Calculated properties

lanthanum-doped HfO<sub>2</sub>/SiO<sub>2</sub> on (001) silicon, model's 3 O atoms bonded to one Hf, one La and one Si in the amorphous SiO2 on the channel's lower face in a stack; PBEsol on HSE06 geometries (remark: atoms' shifts narrowly missed their lab check; one small model of the interface; includes this model's interface dipole); mean ΔE<sub>B</sub>(O 1s) (initial state, relative to mean E<sub>B</sub> inside amorphous SiO<sub>2</sub> on the channel top surface): -0.56 eV; lowest initial-state O 1s XPS shift from the average binding energy inside the amorphous SiO<sub>2</sub> on the top side of the channel: -1.09 eV; max ΔBE_initial(O 1s) vs. the interior average of a-SiO<sub>2</sub> on the upper channel surface: -0.10 eV
PF<sub>2</sub>O* → PFO* + F* on Rh(211); RPBE//rev-vdW-DF2; forward barrier E<sub>a</sub>,fwd, referenced to the adsorbed reactant: 0.92 eV